α-cristobalite SiO2(101) with 4.9 single silanols per nm², C atom (in C10H25HfN2O; bonded to 3 H and N; C-N 1.45 Å) of the adsorbed product of the step O-Hf(NEtMe)3* + tBuOH → O-Hf(NEtMe)2(OtBu)* + HNEtMe (earlier: Hf(NEtMe)4 binds at O-H and loses NEtMe as HNEtMe), coverage 0.61 per nm² by PBEsol ΔSCF on r2SCAN+rVV10 geometries (remark: not checked against measurements; the product may have lower forms) => ΔBE(C 1s) relative to C bonded to 3 H and 1 N in Hf(NEtMe)4(g) 0.18 eV